Task: estimate the PBEsol on r2SCAN geometries result for one impact of a neutral 35 eV Ar atom on amorphous Si3N4 bearing fluorine and NH in a rearranged geometry (θi = 0°, aim point 0.1 Å off the centre of the largest gap between the top atoms, impact parameters 0.24 Å to H (1.7 Å below the top) and 0.37 Å to N (2.5 Å below the top), T = 0 K, at the instant of maximum force on the projectile) (remark: not checked against measurements; one trajectory, not a mean; a learned potential made the glass).
Answer: potential energy with respect to the substrate at rest and the projectile at infinite separation 10.34 eV

Task: estimate the r2SCAN+rVV10 on r2SCAN geometries result for one impact of a neutral 50 eV Ar atom on (2×1)-reconstructed silicon (100) surface with one chlorine atom bonded to each dimer atom (incident at 55° from the normal, on a line that passes 0.91 Å from Cl 1.9 Å above the top and 1.65 Å from Si 1.2 Å below the top, slab at 0 K, at the moment of the greatest force on the projectile) (remark: not checked against measurements; one trajectory, not a mean).
Answer: potential energy with respect to the substrate at rest and the projectile at infinite separation 17.02 eV